Computed values

Q: What does r2SCAN give for a +2 charged peroxide defect (self-trapped holes) in amorphous indium gallium zinc oxide (In:Ga:Zn = 3:1:1) (mean of sites at the valence band edge) (remark: a learned potential made the glass; not checked against measurements, and a related check on crystals missed)?
A: The (0/2+) charge transition level below the CBM is 1.20 eV and the (0/2+) charge transition level above the VBM is -0.04 eV.

Q: What does ωB97X-D3(BJ) give for gaseous Mn(MeCp)(CO)⁻ (quartet, anion of: carbonyl(methylcyclopentadienyl)manganese)?
A: The zero-point energy is 3.190 eV.

Q: What does transition-state theory on CCSD(T)//PBE0-D3(BJ) give for the gas-phase reaction Zn(OEt)2 + H2O → Zn(OH)(OEt) + EtOH (remark: not checked against measurements; the saddle lies below the separated products; the reactants first form a complex; the barrier from the reactants' complex may be much higher)?
A: The log10 of the pseudo-first-order rate constant in s⁻¹ at 100 Pa of co-reactant and 200 °C is 5.0, the log10 of the pseudo-first-order rate constant in s⁻¹ at 100 Pa of co-reactant and 300 °C is 4.5 and the log10 of the pseudo-first-order rate constant in s⁻¹ at 100 Pa of co-reactant and 400 °C is 4.2.

Q: What does r2SCAN give for an O atom (bonded to 4 Zn; 3.45 Å from the defect) at interstitial H (charge -1; as a hydroxyl; nearest metals Zn at 2.5 Å, Zn at 2.5 Å, Zn at 2.6 Å, Zn at 2.8 Å and Zn at 3.0 Å) in amorphous 1:3:6 indium-gallium-zinc oxide (remark: such values missed their lab check; a learned potential made the glass; it may ionize in a larger cell; metals trap two of the electrons, and in HSE06 such forms are almost never as stable as charge +1)?
A: The C_Q(¹⁷O) is -2.47 MHz and the EFG asymmetry parameter η is 0.27.

Task: estimate the TASK result for near-interfacial V_O in an amorphous SiO2/InGaZnO4 bilayer, both layers amorphous (site in the amorphous InGaZnO4 film, 1.3 Å off interface 1, bonds to 1 gallium and 2 indium) (remark: one site in one model; shallow levels aren't counted; a lower structure may be missing).
Answer: stable charge state at the VBM of amorphous InGaZnO4 2 e and thermodynamically stable charge state for EF at the a-InGaZnO4 CBM 0.00 e

Q: What does PBEsol give for rutile TiO2 with 1 Ti replaced by Ca and 2 O by F in a supercell of 16 formula units (minimum-energy configuration among those examined, no residual stress, sp. gr. P1, rutile parent-cell axes (a ≤ b)) (remark: not checked against measurements; the rutile cell can't hold a distortion that may lower it)?
A: The a-axis length is 4.626 Å, the lattice parameter b is 4.630 Å, the lattice parameter c is 2.981 Å, the cell volume per formula unit is 31.92 Å^3 and the largest deviation of α, β or γ from 90° is 0.6 °.

Task: estimate the scalar-relativistic ωB97M-V result for a pair of neutral Co and Pt atoms in vacuum (head-on approach along the lowest potential curve found, at the stated c.m. energy) (remark: not checked against measurements).
Answer: apsis of the collision at 300 eV 0.863 Å, apsis of the collision at 1000 eV 0.651 Å and apsis of the collision at 3000 eV 0.4757 Å

Q: What does transition-state theory on rev-vdW-DF2//r²SCAN+rVV10 give for the reaction MoCl5 → MoCl4* + Cl* at a full inhibitor layer of acetic acid (bound by AcOH + OH* → C2H3O2* + H2O; 3.9 per nm²), less one molecule per cell, on amorphous Ta2O5 with 4.7 OH/nm² (lateral cell area 1.27 nm², under 10 Pa of gas) (remark: not checked against measurements; one patch of a glass that a learned potential made; the slab has a lower form; with estimated vibrations)?
A: The log10(k/s⁻¹) from the adsorbed state at 400 °C is 6.0.